antifluorite dipotassium hexachloropalladate was studied in r²SCAN+rVV10, where its net magnetic moment μ equals 0.00 Bohr magnetons per atom. Within r²SCAN+rVV10, tetragonal copper iron diselenide [I-42d, #122] is found to have an average electron effective mass of 1.84 m_0. trigonal Ge<sub>2</sub>Sb<sub>2</sub>Se<sub>3</sub>S<sub>2</sub> [P-3m1, #164] was studied in hybrid DFT (HSE06), where its computed minimum direct energy gap equals 0.32 eV and its computed band gap with SOC equals 0.24 eV. monoclinic AlICl<sub>4</sub> [C2/c, #15] was studied in hybrid DFT (HSE06), where its computed minimum direct energy gap equals 2.73 eV. Within optB86b-vdW, tetragonal InRb<sub>2</sub>BrCl<sub>2</sub> [I4/mmm, #139] is found to have a cell volume per atom of 35.4 Å³/atom. orthorhombic AgLi<sub>3</sub>S<sub>2</sub> [Ibam, #72] was studied in r²SCAN+rVV10, averaged at 300 K, where its avg. m<sub>h</sub>* equals 0.60 m_0. Hg2Pt3O8 [R-3m] was studied in DFT (r2SCAN), where its net magnetic moment μ equals 0.00 Bohr magnetons per atom. Within Boltzmann equation in PET-OMat, on a structure that the potential relaxed and DFT didn't, tetragonal ThCeN<sub>2</sub>Te [I4mm, #107] (temperature: 300) is found to have a fractional contribution of the wave-like channel to κ<sub>ph</sub> at T = 300 K from the BTE using a machine-learning potential (MLP) of 1 %, a fractional four-phonon scattering rate Γ<sub>4</sub>/Γ<sub>tot</sub> of heat-carrying phonons at 300 K from the Boltzmann transport equation (BTE) using an ML interatomic potential of 9 % and a phonon mean free path at 50% cumulative lattice thermal conductivity at 300 K (BTE, machine-learning potential) of 25.4 nm. Within r²SCAN+rVV10, tetragonal HfRb<sub>2</sub>I<sub>6</sub> [I4/m, #87] is found to have a net magnetic moment μ of 0.00 Bohr magnetons per atom. Within DFT (r2SCAN), monoclinic TaSeS [P2<sub>1</sub>/m, #11] is found to have a formation energy from the elements of -1.04 eV per atom. hexagonal Al<sub>3</sub>Ir [P6<sub>3</sub>/mmc, #194] was studied in DFT (LDA), where its 1/α at 30.4 nm (TDDFT) equals 28.7 nm, its 1/α at 58.4 nm (TDDFT) equals 25.0 nm, its R(30.4 nm) from TDDFT equals 0.55 % and its R(58.4 nm) from TDDFT equals 8.8 %. monoclinic ScAs<sub>2</sub>P<sub>3</sub> [P2<sub>1</sub>/m, #11] (gap: G0W0, wavelength: 1064, thickness: 500) was studied in r²SCAN with independent particles and G0W0's gap, at long wavelengths, where its zero-frequency IPA refractive index n(0) equals 3.85 and its Δn(ω→0) in the IPA equals 0.349. Within DFT (r2SCAN), monoclinic caustic soda [Cm, #8] is found to have a maximum electromechanical coupling coefficient k_t² of 9.3 %, a maximum longitudinal piezoelectric coefficient d<sub>33</sub> of 17.9 pC/N, a highest longitudinal piezoelectric stress constant of 0.57 C m⁻², a maximum effective transverse piezoelectric coefficient e<sub>31</sub>,f of 0.50 C m⁻², a maximum longitudinal piezoelectric voltage coefficient of 244.0 mV m/N and a max. harvester FoM e<sub>31</sub>,f²/ε of 3.6 GPa. RbCl5 [P63/mmc] was studied in r²SCAN+rVV10, where its cell volume per atom equals 30.2 Å³/atom. monoclinic Mo<sub>2</sub>BeO<sub>7</sub> [C2, #5] was studied in at 0 K, r²SCAN, where its maximum r<sub>ij</sub>^S equals 4.84 pm/V, its constant-strain EO figure of merit n³r in the most favorable direction equals 32.6 pm/V and its max. n³r^S/ε (ε parallel to the field) equals 5.21 pm/V. Within DFT (r2SCAN), tetragonal ThAsTe [P4/nmm, #129] is found to have a formation energy from the elements of -1.36 eV per atom. Within DFT (r2SCAN), YScMg2 [Fm-3m] is found to have a cell volume per atom of 25.4 Å³/atom. AgAuZn2 [Fm-3m] was studied in DFT (r2SCAN), where its crystal density equals 11.64 g/cm³, its energy above the convex hull of competing phases equals -5 meV/atom, its E<sub>coh</sub> per atom equals 2.45 eV per atom and its total density of states (TDOS) at E<sub>F</sub> equals 0.23 per eV per atom. Within r²SCAN+rVV10, olivine-type InLiSiO<sub>4</sub> is found to have a formation energy from the elements of -2.54 eV per atom. In the lab, TiO2 (anatase, I41/amd) shows a smallest direct gap of 3.5 eV. monoclinic titanium(IV) oxide [P2<sub>1</sub>/c, #14] was studied in DFT (r2SCAN), where its computed minimum direct energy gap equals 2.74 eV. rhombohedral MoTiNa<sub>2</sub>O<sub>6</sub> [R3, #146] was studied in hybrid DFT (HSE06) (remark: without LO-TO splitting), where its highest-frequency Γ mode without LO–TO splitting equals 854 cm^-1. monoclinic In<sub>2</sub>HSe<sub>3</sub>I [Cm, #8] was studied in r²SCAN+rVV10, where its cell volume per atom equals 29.1 Å³/atom. orthorhombic LaSeCl [Pnma, #62] was studied in r²SCAN+rVV10, where its m*<sub>DOS</sub>,e equals 0.65 m_0, its lightest principal electron mass equals 0.58 m_0, its largest principal value of the conduction-band effective mass tensor equals 0.77 m_0, its vertical energy gap from the conduction band edge to the next band up equals 0.85 eV, its hole density-of-states effective mass equals 1.12 m_0 and its lowest hole effective mass in any crystal direction equals 0.48 m_0. Within hybrid DFT (HSE06), rhombohedral BaHSBr [R3m, #160] is found to have a computed band gap E<sub>g</sub> of 5.08 eV.